* Ti3VNi12 (P4/mmm): r2SCAN meta-GGA ΔEf -0.37 eV per atom
* Y2RuZn4 (P4/nmm): r2SCAN meta-GGA ΔEf -0.43 eV per atom
* orthorhombic RhTe5 (Cmmm): r2SCAN+rVV10 ΔEf -0.12 eV per atom
* tetragonal Sr2Au3ZnIn4 (P-4m2): r2SCAN meta-GGA ΔEf -0.56 eV per atom
* trigonal Ba3PuZr2O9 (P-3m1): r2SCAN meta-GGA ΔEf -3.49 eV per atom
* Y3Pd2Si3 (Cmcm): r2SCAN meta-GGA ΔEf -1.01 eV per atom
* orthorhombic Hf2Pd8P (Immm): r2SCAN meta-GGA ΔEf -0.73 eV per atom
* HfNb2Au6 (R-3m): r2SCAN meta-GGA ΔEf -0.29 eV per atom
* EuGa2Sb2O7 (R32): r2SCAN meta-GGA ΔEf -1.99 eV per atom
* monoclinic Cs4AsH (C2/c): r2SCAN+rVV10 ΔEf -0.38 eV per atom
* Mg2ZrIn5 (I4/mmm): r2SCAN meta-GGA ΔEf -0.14 eV per atom
* monoclinic K2Rh2USe6 (C2/m): r2SCAN+rVV10 ΔEf -1.07 eV per atom